DFT results

## Si-site Ag at the Σ11 symmetric tilt grain boundary with (113) boundary plane and [1-10] tilt axis in fluorite CoSi<sub>2</sub>, most stable site, one solute atom per 0.94 nm²
r2SCAN results
shortest Ag-Si distance from the solute: 2.46 Å
shortest Ag-Co distance from the solute: 2.58 Å
Bader charge of the Ag solute: -0.15 e
Voronoi volume of the Ag solute: 16.8 Å³